According to HSE06 on r2SCAN geometries, Nb_Ge-doped rutile-type GeO2 (P42/mnm) at 4.17% Ge-site occupancy (1.5×10^21 cm^-3) (periodic neutral impurities, r2SCAN lattice of the undoped host, spin-orbit coupling neglected) (remark: not checked against measurements) has a centre energy of the second-lowest minority-spin Nb d band in the conduction band relative to Ev of 6.06 eV, a lower edge of the second-lowest minority-spin Nb d band in the conduction band relative to the VBM of 6.03 eV, a second-lowest minority-spin Nb-d level in the conduction band, top edge vs. VBM of 6.10 eV, an electron occupancy of the next-to-lowest minority-spin Nb d level lying in the conduction band of 0.0 % and a Nb weight of the second-lowest minority-spin Nb d state in the conduction band of 75 %.